Simulation summary

[PBE] alpha-zirconium monosilicide [No. 62], (010) face, 3.8 Å film: vacuum work function = 3.9 eV
[PBE] RuIrZnSn [No. 99], (110) face, 6.6 Å film: vacuum work function = 4.5 eV
[PBE+D3(BJ)] GaAsP2 [No. 8], 2D sheet, 2 layers (remark: doubtful): vacuum work function = 5.6 eV
[PBE] Pb2CGe [No. 160], (11-20) face, 6.2 Å film: vacuum work function = 3.4 eV